DFT results

gaseous Ru(CO)3, name: tricarbonylruthenium by ωB97M-V//ωB97X-D3(BJ) => cation relaxation energy (E_relaxed − E_neutral geometry) -0.78 eV, energy of the relaxed anion relative to the anion at the neutral geometry -0.21 eV
gaseous Y(NH2)2, name: diamidoyttrium by ωB97M-V//ωB97X-D3(BJ) => cation relaxation energy (E_relaxed − E_neutral geometry) -0.11 eV, energy of the relaxed anion relative to the anion at the neutral geometry -0.02 eV
gaseous BOCl2, name: dichlorooxoboron by ωB97M-V//ωB97X-D3(BJ) (remark: spin-contaminated; not a one-electron transition, so may not be a spectrum's first strong band) => energy of the optimised, rearranged cation relative to the vertically ionised molecule -1.75 eV
gaseous ReF5, name: rhenium pentafluoride by ωB97M-V//ωB97X-D3(BJ) => cation relaxation energy (E_relaxed − E_neutral geometry) -0.49 eV, energy of the relaxed anion relative to the anion at the neutral geometry -1.44 eV
gaseous WO2(OMe), name: methoxodioxotungsten by ωB97M-V//ωB97X-D3(BJ) => cation relaxation energy (E_relaxed − E_neutral geometry) -0.56 eV, energy of the relaxed anion relative to the anion at the neutral geometry -0.20 eV
gaseous MoCl2(OMe), name: dichloro(methoxo)molybdenum by ωB97M-V//ωB97X-D3(BJ) => cation relaxation energy (E_relaxed − E_neutral geometry) -0.73 eV, energy of the relaxed anion relative to the anion at the neutral geometry -0.57 eV
gaseous Si(O)HMe, name: hydrido(methyl)oxosilicon by ωB97M-V//ωB97X-D3(BJ) (remark: the ion is at best metastable) => cation relaxation energy (E_relaxed − E_neutral geometry) -0.35 eV
gaseous HtBu-amd, name: N,N'-di-tert-butylacetamidine by ωB97M-V//ωB97X-D3(BJ) => cation relaxation energy (E_relaxed − E_neutral geometry) -0.50 eV